First-principles data

crystal	system	functional	remark	result
amorphous InGaZnO₄ (a-InGaZnO₄)	Ga atom (bonded to 4 O; 3.48 Å from the defect) at an O vacancy holding one H (charge -1; as H on metal; the missing O was bonded to 1 In, 1 Ga and 2 Zn; nearest metals Ga at 2.0 Å, In at 2.1 Å, Zn at 2.3 Å, Zn at 2.4 Å and In at 3.6 Å)	HSE06 on r2SCAN geometries	such values missed their lab check; a learned potential made the glass; it may ionize in a larger cell; metals trap two of the electrons, and in HSE06 such forms are almost never as stable as charge +1	⁷¹Ga NMR quadrupolar coupling parameter C_Q 16.2 MHz
amorphous Ga₂O₃ (a-Ga₂O₃)	Ga atom (bonded to 4 O; 3.98 Å from the defect) at interstitial H (charge -1; as H on metal; nearest metals Ga at 1.6 Å, Ga at 2.2 Å, Ga at 2.5 Å, Ga at 2.6 Å and Ga at 3.2 Å)	DFT (r2SCAN)	such values missed their lab check; a learned potential made the glass; usually not the lowest form at this charge; includes a lasting rearrangement of the glass	⁷¹Ga NMR quadrupolar coupling parameter C_Q 26.1 MHz; asymmetry parameter of the nuclear quadrupole interaction 0.87
amorphous multicomponent oxide with In, Ga and Zn cations in a mole ratio of 1:3:2	Ga atom (with a share of the trapped electrons; neighbours O at 1.84, 1.85 and 1.87 Å; nearest metal In at 2.70 Å; 1.59 Å from the defect) at an O vacancy (charge 0; the missing O was bonded to 2 In and 1 Ga; nearest metals Ga at 1.6 Å, In at 1.7 Å, In at 2.2 Å, Zn at 2.7 Å and Ga at 2.7 Å)	DFT (r2SCAN)	such values missed their lab check; a learned potential made the glass	⁷¹Ga NMR quadrupolar coupling parameter C_Q -7.8 MHz; asymmetry parameter of the nuclear quadrupole interaction 0.80